{"compound": "(010) surface of YF3 with one extra YF3 unit", "system": "reaction Y* + F* + Hacac(g) → Y(acac)* + HF(g) at the added Y atom (originally bonded to 6 F), 1.66 nm² supercell", "method": "RPBE//r2SCAN+rVV10", "remark": "not checked against measurements", "ΔE of ligand uptake [eV]": 0.03}
{"compound": "tantalum", "space_group": "No. 229", "system": "Fe diffusion by exchange with a vacancy, substitutional on the Ta site, paired with V_Ta", "method": "optB86b-vdW on r2SCAN geometries", "μ(Fe) in the lowest-energy state [μ_B]": 0}